The reaction O(surface) + 2 HBr(g) → 2 Br(surface) + H2O(g) on reconstructed clean β-Ga₂O₃(010) surface after replacement of 2.9 O atoms per nm² with 2 Br each (1.37 nm² surface cell) was studied in r2SCAN+rVV10 (remark: not checked against measurements; a rebuilt layer, which a real surface needn't reach), where its avg. reaction energy, zero to current coverage equals -2.68 eV and its mean energy change of the reaction on going from 0.7 nm⁻² to this coverage equals -2.44 eV.
Within RPBE//r2SCAN+rVV10, the reaction 1/2 S2(g) → S(surface) on NiAl (110) surface, bare before adsorption, with 8.7 × 10¹⁴ S atoms/cm² adsorbed (0.92 nm² surface cell) (remark: r2SCAN+rVV10 missed its lab check; a rebuilt layer, which a real surface needn't reach) is found to have an avg. reaction energy, zero to current coverage of -1.62 eV and a mean energy change of the reaction on going from 4.3 nm⁻² to this coverage of -1.28 eV.
The reaction HCl(g) → HCl(surface, split or whole) on initially clean bixbyite Y₂O₃(111) after adsorption of 6.2 HCl/nm² (1.94 nm² surface cell) was studied in RPBE//r2SCAN+rVV10 (remark: not checked against measurements; a rebuilt layer, which a real surface needn't reach), where its avg. reaction energy, zero to current coverage equals -1.40 eV and its mean energy change of the reaction on going from 4.6 nm⁻² to this coverage equals -0.45 eV.
Within RPBE//r2SCAN+rVV10, the reaction N(g) → N(surface) on Al(111) + 4.8 N/nm² (adsorbed on the bare surface) (0.83 nm² surface cell) (remark: r2SCAN+rVV10 missed its lab check; a rebuilt layer, which a real surface needn't reach) is found to have an avg. reaction energy, zero to current coverage of -6.04 eV.
Within r2SCAN+rVV10, the reaction NH2(surface) + HCl(g) → Cl(surface) + NH3(g) on AlN(0001) (initially 0.75 ML NH₂ + 0.25 ML NH₃ filling the Al top sites) with 9.0 Cl atoms per nm² in place of NH₂ (1.00 nm² surface cell) (remark: not checked against measurements; the polar slab has an unscreened field) is found to have an avg. reaction energy, zero to current coverage of -0.71 eV and a mean energy change of the reaction on going from 6.0 nm⁻² to this coverage of -0.37 eV.
Within RPA@PBEsol//r2SCAN+rVV10, the reaction HCl(g) → HCl(surface, split or whole) on HCl/a-HfO₂ at 5.0 HCl adsorbed per nm², with 6.7 OH per nm² before adsorption (1.20 nm² surface cell) (remark: not checked against measurements; a rebuilt layer, which a real surface needn't reach; one patch of a glass that a learned potential made) is found to have an avg. reaction energy, zero to current coverage of -1.07 eV.
Within HSE06//r2SCAN+rVV10, the reaction N(g) → N(surface) on bare buckled-dimer Ge(100), p(2×2) cell, following nitrogen adsorption to 6.3 × 10¹⁴ cm⁻² (1.28 nm² surface cell) (remark: r2SCAN+rVV10 missed its lab check on metals; a rebuilt layer, which a real surface needn't reach) is found to have an avg. reaction energy, zero to current coverage of -4.58 eV.
The reaction O(surface) + F2(g) → 2 F(surface) + 1/2 O2(g) on initially bare wurtzite ZnO(10-10) with 0.7 × 10¹⁴ O cm⁻² each replaced by 2 F (1.34 nm² surface cell) was studied in rev-vdW-DF2//r2SCAN+rVV10 (remark: not checked against measurements), where its avg. reaction energy, zero to current coverage equals -4.46 eV.